Computed values

* Sr2HfTiO6 (space group P4/mmm, #123), at 2.5 GPa: RPBE (remark: doubtful) me* 0.66 m_e
* BC8 silicon: WC energy relative to the diamond cubic phase 125.2 meV per atom
* SiO2 (silica) (space group Pna21, #33), -1.5% biaxial strain in the (001) plane: PBE lattice constant a 5.056 Å, b lattice parameter 7.003 Å, lattice parameter c 5.091 Å, theoretical density 2.214 g cm⁻³, average nearest-neighbor distance 1.625 Å, shortest Si nearest-neighbour distance 1.625 Å; vs measured: unstrained SiO2 (phase not stated): density = 2.65 g/cm³ (crystalline)
* Ba3ZrSn2O9 (space group P-3m1): PBEsol shear modulus (VRH average) 95.55 GPa, isotropic Young's modulus in the Voigt–Reuss–Hill (VRH) scheme 238.1 GPa, C11 281.5 GPa, C12 91.58 GPa, C13 95.48 GPa
* In2AlGaO6 (space group R3, #146): MACE-MPA-0 (machine-learned potential) C44 72.90 GPa, ν_VRH 0.291, longitudinal acoustic velocity (polycrystalline average) 6.582 km s⁻¹, transverse sound velocity vt of the polycrystalline aggregate 3.571 km s⁻¹, Debye temperature derived from elastic moduli 533.4 K
* In2Al3P2As3 (space group R3m, #160): PBEsol directional harmonic mean hole mass ⟨1/mh*⟩⁻¹ 0.222 m_e
* La3Au (space group P63/mmc): r²SCAN (remark: doubtful: it includes the strain energy of another functional's geometry) ΔHf -0.3 eV/atom
* BiSb5Te9 (space group Cm, #8), +1.2% biaxial strain in the (001) plane: PBE+D3(BJ) lattice constant a 22.58 Å, b lattice parameter 4.342 Å, lattice parameter c 11.05 Å, theoretical density 6.762 g cm⁻³, average nearest-neighbor distance 3.046 Å, shortest Te nearest-neighbour distance 3.002 Å
* GaAl7P8 (space group R3m, #160), +1% biaxial strain in the (11-20) plane: PBEsol lattice parameter c 76.50 Å, theoretical density 2.538 g cm⁻³, average nearest-neighbor distance 2.373 Å, shortest Al nearest-neighbour distance 2.372 Å, maximum first-shell Al–neighbour separation r_max 2.387 Å, ε⊥ (normal to the (11-20) plane) -0.618 %
* Co3Sn2Te2 (space group R-3m, #166): SevenNet-0 (machine-learned potential) (remark: without LO-TO splitting) maximum zone-center phonon frequency (no LO-TO splitting) 310 cm^-1
* Ge5Si7 (space group P3m1, #156), -1% biaxial strain in the (10-10) plane: PBE ΔE vs. the undeformed cell 2.533 meV per atom, ⟨σ∥⟩ (tension positive) -1.901 GPa
* In4Ga2PAs5 (space group P3m1, #156), at 4.5 GPa: PBEsol lattice constant a 4.090 Å, lattice parameter c 20.11 Å, theoretical density 5.724 g cm⁻³, average nearest-neighbor distance 2.474 Å, shortest Ga nearest-neighbour distance 2.314 Å, maximum first-shell Ga–neighbour separation r_max 2.469 Å
* Ag3Sn (space group Pm-3m): PET-OMAD-S (machine-learned potential) (remark: without LO-TO splitting) maximum zone-center phonon frequency (no LO-TO splitting) 161 cm^-1
* CdZnTe2 (space group P-4m2, #115), -3% biaxial strain in the (001) plane: PBE directional harmonic mean hole mass ⟨1/mh*⟩⁻¹ 0.151 m_e, ΔE vs. the undeformed cell 9.787 meV per atom, ⟨σ∥⟩ (tension positive) -1.572 GPa
* Au3NbSe4 (space group P-43m, #215): PET-OMAD-S (machine-learned potential) volume per atom 27 Å^3/atom
* BaSi2 (barium disilicide) (space group P-3m1, #164), on the lattice of CaSi2: PBE+SOC calculated band gap 0.0 eV; vs measured: unstrained BaSi2 (orthorhombic BaSi2 type, Pnma): band gap = 1.3 eV (300 K, indirect)
* Ag2Al3 (space group P-3m1, #164): r²SCAN volume per atom 18 Å^3/atom
* In2O2BrI (space group P4mm): MACE-MPA-0+D3(BJ) (machine-learned potential) ΔHf -1.3 eV/atom
* hexagonal K3Bi (space group P63/mmc): PBE shear modulus (VRH average) 5.72 GPa, isotropic Young's modulus in the Voigt–Reuss–Hill (VRH) scheme 14.50 GPa, C11 20.32 GPa, C12 8.87 GPa, C13 2.96 GPa, C33 23.07 GPa
* ScCu2InO4 (space group C2/m, #12), -0.75% uniaxial strain along [001]: r²SCAN me* 0.53 m_e
* Pt3Ir5Si4 (space group P3m1, #156): PBEsol volume per atom 14 Å^3/atom
* Ti2NbVO8 (space group Pmmm), +1% biaxial strain in the (100) plane: PBE total magnetic moment per atom 0.1 Bohr magnetons per atom
* ScSbGe2Te2 (space group P4mm, #99), +1% biaxial strain in the (001) plane: PW91 (remark: doubtful) DOS within ~0.2 eV of EF 0.510 states/eV per atom
* AlOCl (aluminium oxychloride) (space group Pmmn, #59), -2% uniaxial strain along [100]: MACE-MPA-0+D3(BJ) (machine-learned potential) ΔE vs. the undeformed cell 3.664 meV per atom, uniaxial stress σ (positive in tension) -3.859 GPa